Simulation summary

According to N12, Zr incorporated on the vanadium sublattice in A15 V<sub>3</sub>Ni (1 out of 24) has a density of states within about 0.4 eV of the Fermi level of 1.338 states/eV per atom.
At the r2SCAN level, orthorhombic Y<sub>2</sub>FeNiGe<sub>4</sub> in Amm2, no. 38 shows a formation energy of -0.57 eV/atom.
According to r2SCAN+D3(BJ), a (1 0 0)-oriented surface of tetragonal In<sub>2</sub>Ga<sub>2</sub>AlSb<sub>5</sub> in I-4m2, no. 119 (4.4 Å thick film) (remark: doubtful: it includes the strain energy of another functional's geometry) has a surface energy of 0.53 J/m2.
At the SevenNet-0 (machine-learned potential) level, Zr substituting for Co in L12 TaCo3 in Pm-3m (1 in 24) shows a substitution energy of 0.68 eV.
According to HSE06, a neutral O interstitial defect in monoclinic LaAu<sub>7</sub>Zn<sub>5</sub> in C2, no. 5 (26 atoms/cell) has a density of states within about 0.4 eV of the Fermi level of 0.271 states/eV per atom.
According to HSE06, orthorhombic LaPd<sub>2</sub>ZnHg in F222, no. 22 has a volume of 21.1 Å³/atom.
According to PBEsol, trigonal SrMgZn in P31m, no. 157 has a density of states within about 0.4 eV of the Fermi level of 0.784 states/eV per atom.
According to r2SCAN, a (1 0 0)-oriented surface of tetragonal CeRh<sub>2</sub>B<sub>2</sub>C in I4/mmm, no. 139 (3.8 Å thick film) (remark: doubtful: the average over energy may be far from the value at the Fermi level itself, and can even change the other way) has a density of states within about 0.2 eV of the Fermi level of 1.695 states/eV per atom.